Computed values

Q: What does GGA-PBE give for a (100) slab of BAl2P2As in Imm2, no. 44 (7.3 Å thick layer)?
A: The CBM depth below vacuum is 4.51 eV.

Task: estimate the PBEsol+D3 result for a two-dimensional (2D) nanosheet of SnO in Pmn2_1, no. 31 (2 monolayers).
Answer: CBM depth below vacuum 3.27 eV
Measurements on SnO (P4/nmm) find an electron affinity of 3.8 eV (printed film about 4 nm thick, UPS).

Task: estimate the GGA-PBE result for a (001) slab of CsAlBr4 in Pnma, no. 62 (5.1 Å thick layer).
Answer: CBM depth below vacuum 2.30 eV

Q: What does GGA-PBEsol give for the (110) surface of chalcopyrite CuInS2 in I-42d (3.9 Å film)?
A: The CBM depth below vacuum is 4.02 eV.
As measured, CuInS2 (chalcopyrite, I-42d) has an electron affinity of 4.04 eV.